Simulation summary

[DFT-r2SCAN] AsPr₃Se₂ (Immm), (010) surface plane: specific surface energy = 0.60 J/m^2
[r2SCAN+D4] Nb₂PtTe₆ (C2/m): K_0 = 30 GPa